Computed values

r2SCAN+D3(BJ) run on cubic perovskite CsCaF3 (Pm-3m, No. 221) finished: calculated smallest direct gap = 8.078 eV
PET-OMAD-S (machine-learned potential) run on tetragonal WMoO6 (P4/mmm, No. 123) finished: volume = 13.7 Å³ per atom